We ran r2SCAN on BiSbO₄ (Cmcm) and found that its number of 5p electrons per antimony atom in filled states is 1.0, its normalized first moment of the occupied Sb 5p projected density of states about the VBM is -5.07 eV, its number of 2p electrons per oxygen atom in filled states is 5.1 and its normalized first moment of the occupied O 2p projected density of states about the VBM is -2.53 eV.

We ran r2SCAN on Ti₂ZrC₃ (P3̄m1) and found that its average imaginary part of the interband relative permittivity (800–2500 nm) is 26.

When IrDyGe (Pnma) is calculated with r2SCAN, the ω_p is 2.81 eV, the rms Fermi velocity ⟨v_F²⟩^(1/2) is 4.24 ×10⁵ m/s, the ρλ is 27.9 ×10⁻¹⁶ Ω m², the lowest plasma frequency ω_p is 2.29 eV, the maximum plasma frequency is 3.11 eV and the best-axis ρλ is 21.5 ×10⁻¹⁶ Ω m².

When CrFeAs (P-62m) is calculated with r2SCAN, the DOS at the Fermi level is 0.70 per eV per atom.